| Formula | Symmetry | System | Theory | Calculated direct band gap [eV] | lab value |
|---|---|---|---|---|---|
| orthorhombic Rb2Se (dirubidium selenide) | #43 | - | DFT-HSE06 | 2.715 | - |
| half-Heusler ScAuSn | #216 | - | TASK | 1.630 | - |
| tetragonal Cs4KCuO2Se | #123 | - | MS0 | 1.379 | - |
| rhombohedral NaH3N3C3O3Cl | #160 | - | DFT-PBEsol | 4.869 | - |
| orthorhombic KAuSe (potassium gold selenide) | #63 | - | BEEF-vdW | 1.997 | - |
| LaFI2 | P63/mmc | - | rVV10 | 2.474 | - |
| BaZnSi2N4 | I-4 | - | Hartree-Fock | 9.181 | - |
| RbAgSe | P63/mmc | - | DFT-HSE06 | 1.043 | - |
| rock-salt BaO | Fm-3m | - | TASK | 3.340 | smallest direct gap 3.98 eV (NaCl type, single crystal, 2 K, direct gap at X point) |
| HgMgSe2 | Cm | at 4 GPa | DFT-HSE06 | 1.699 | - |
| ZrO2 | P42/nmc | +3% shear strain between [100] and [001] | DFT-HSE06 | 5.814 | ZrO2 (tetragonal, P42/nmc): smallest direct gap 5.87 eV (film, nanostructure, 5 nm layers in Al2O3 nanolaminate, Al2O3 absorption subtracted, optical transmission and reflection) |
| tetragonal AlBN2 | #115 | -0.75% biaxial strain in the (110) plane | DFT-r2SCAN | 3.559 | - |